First-principles data

formula	space group	functional	G$_{Hill}$ [GPa]	Young's modulus E in the Hill approximation [GPa]	Poisson's ratio (Hill)	polycrystalline longitudinal sound velocity [km/s]	polycrystalline transverse sound velocity [km/s]	elastic Debye temperature θ$_{D}$ [K]
monoclinic LaScCu₂O₄	C2/m	SevenNet-0 (machine-learned potential)	26.94	74.46	0.382	5.320	2.326	312.8